First-principles data

Task: estimate the r2SCAN meta-GGA result for Sc3AgGa12 (space group No. 123) (remark: elastically unstable).
Answer: stiffness coefficient c11 123 GPa, stiffness coefficient c12 56.4 GPa, stiffness coefficient c13 59.8 GPa, stiffness coefficient c33 119 GPa, stiffness coefficient c44 -8.2 GPa and stiffness coefficient c66 26.5 GPa

Q: What does r2SCAN meta-GGA give for ScPd2ZnAl2 (space group P-3m1)?
A: The stiffness coefficient c11 is 221 GPa, the stiffness coefficient c12 is 111 GPa, the stiffness coefficient c13 is 75.9 GPa, the stiffness coefficient c33 is 138 GPa, the stiffness coefficient c44 is 28.3 GPa and the stiffness coefficient c14 is 9.3 GPa.

Q: What does r²SCAN+rVV10 give for C4H12F6N10Si (space group P-1)?
A: The stiffness coefficient c11 is 67.4 GPa, the stiffness coefficient c12 is 24.0 GPa, the stiffness coefficient c13 is 33.7 GPa, the stiffness coefficient c22 is 33.5 GPa, the stiffness coefficient c23 is 30.4 GPa and the stiffness coefficient c33 is 51.9 GPa.

Task: estimate the r2SCAN meta-GGA result for TaNb2Ga (space group P4/mmm).
Answer: stiffness coefficient c11 284 GPa, stiffness coefficient c12 151 GPa, stiffness coefficient c13 120 GPa, stiffness coefficient c33 297 GPa, stiffness coefficient c44 77.1 GPa and stiffness coefficient c66 108 GPa

Task: estimate the r²SCAN+U result for FeAlTeO6 (space group No. 163).
Answer: stiffness coefficient c11 378 GPa, stiffness coefficient c12 147 GPa, stiffness coefficient c13 113 GPa, stiffness coefficient c33 266 GPa, stiffness coefficient c44 107 GPa and stiffness coefficient c15 -3.3 GPa

Q: What does r²SCAN+U give for Sr8V6O19 (space group No. 5)?
A: The stiffness coefficient c11 is 270 GPa, the stiffness coefficient c12 is 79.9 GPa, the stiffness coefficient c13 is 80.7 GPa, the stiffness coefficient c22 is 249 GPa, the stiffness coefficient c23 is 79.8 GPa and the stiffness coefficient c33 is 270 GPa.

Task: estimate the r2SCAN meta-GGA result for CoInNbS3 (space group No. 11).
Answer: stiffness coefficient c44 34.9 GPa, stiffness coefficient c55 24.4 GPa, stiffness coefficient c66 15.2 GPa, stiffness coefficient c15 8.7 GPa, stiffness coefficient c25 3.4 GPa and stiffness coefficient c35 29.7 GPa

Task: estimate the r2SCAN meta-GGA result for Pr21Fe8C12Bi7 (space group No. 225).
Answer: stiffness coefficient c11 121 GPa, stiffness coefficient c12 40.1 GPa and stiffness coefficient c44 47.9 GPa